DFT results

NbAu2 in P6/mmm, Cd substituting for Au, 1 in 18
functional: PBEsol
mean density of states in a window of roughly ±0.4 eV centred on EF: 0.442 states/eV per atom

D019 WCo3 in P63/mmc
functional: SOGGA11
mean density of states in a window of roughly ±0.4 eV centred on EF: 0.886 states/eV per atom
spin polarization around the Fermi energy: -2.06 %
maximum spin magnetic moment on a single atom: 0.157 μ_B

güggenite (MgCu2O3), F_O (4-fold site), 1 in 24
functional: PBEsol
mean density of states in a window of roughly ±0.4 eV centred on EF: 0.377 states/eV per atom

monoclinic Mn3Fe4Co in C2/m, No. 12, Vac_Mn^{×} (next to 2 Co, 4 Fe and 2 Mn), 32-atom cell
functional: PBEsol
remark: doubtful
mean density of states in a window of roughly ±0.4 eV centred on EF: 1.251 states/eV per atom
spin polarization around the Fermi energy: 22.93 %
total spin magnetic moment of the cell: 46.29 μ_B
maximum spin magnetic moment on a single atom: 2.391 μ_B

SrMg3Ag2 in P6/mmm, neutral N interstitial, 36-atom cell
functional: HSE06
mean density of states in a window of roughly ±0.4 eV centred on EF: 0.409 states/eV per atom

Cu4TeSe5 in Pmmn, I substituting for Se (next to 4 Cu), 1 in 20
functional: HSE06
mean density of states in a window of roughly ±0.4 eV centred on EF: 0.463 states/eV per atom

triclinic HfTi2VSi8 in P1, No. 1, Va_Si^{×} (next to 2 Hf, 2 Si and 4 Ti), 36-atom cell
functional: PBEsol
mean density of states in a window of roughly ±0.4 eV centred on EF: 0.352 states/eV per atom

tetragonal Y2RuNi3Ga4 in P-4m2, No. 115, Vac_Ga^{×} (site 1 of 3), 30-atom cell
functional: PBEsol
mean density of states in a window of roughly ±0.4 eV centred on EF: 0.633 states/eV per atom